Calculated properties

We ran HSE06 ΔSCF on r2SCAN+rVV10 geometries on an O atom (in C2H6AlO; bonded to H and Al; accepting an H bond from O) of the adsorbed product of the step O-AlEt2* + H2O → O-AlEt(OH)* + C2H6 (earlier: AlEt3 monomer binds at O-H and loses Et as C2H6) on hydroxylated α-Al2O3(0001), with 15.3 bridging OH per nm² (coverage 0.73 per nm²) (remark: its lab check passed, but had no case like this; the product may have lower forms) and found that its O 1s core-level binding energy (CLBE, from the surface's pre-adsorption vacuum level, aligned to one measured peak) is 535.81 eV and its O 1s binding energy shift relative to the substrate peak is 1.65 eV.
We ran PBEsol ΔSCF on r2SCAN+rVV10 geometries on a surface O atom (bonded to H and Si, and to Hf of the adsorbate; donating an H bond to O; 0.2 Å above the adsorbate-free surface's top heavy atom) beside intact adsorbed HfI4 on (0001)-oriented crystalline SiO₂ (α-quartz) with 9.7 geminal surface hydroxyls per nm² (adsorbed at a surface density of 0.70 × 10¹⁴ per cm²) (remark: its lab check passed, but had no case like this) and found that its O 1s core-level binding energy (CLBE, from the surface's pre-adsorption vacuum level, aligned to one measured peak) is 538.69 eV and its O 1s binding energy shift relative to the substrate peak is 0.71 eV.
When a surface O atom (bonded to 2 Hf, and to Hf of the adsorbate; 0.7 Å below the adsorbate-free surface's top heavy atom) beside the adsorbed product of the step O-H* + O-Hf(NEtMe)3* → (O)2Hf(NEtMe)2* + HNEtMe (earlier: Hf(NEtMe)4 binds at O-H and loses NEtMe as HNEtMe) on hydroxylated monoclinic HfO₂(1̄11) surface (2.3 terminal OH/nm², 2.3 bridging OH/nm²) (adsorbed at a surface density of 0.76 × 10¹⁴ per cm²) is calculated with r2SCAN ΔSCF on r2SCAN+rVV10 geometries (remark: its lab check passed, but had no case like this; the product may have lower forms), the O 1s core-level binding energy (CLBE, from the surface's pre-adsorption vacuum level, aligned to one measured peak) is 535.10 eV, the O 1s binding energy shift relative to the substrate peak is -0.11 eV, the initial-state term of ΔE_B(O 1s) relative to the substrate line is -0.19 eV and the O 1s final-state shift vs. the substrate line is 0.08 eV.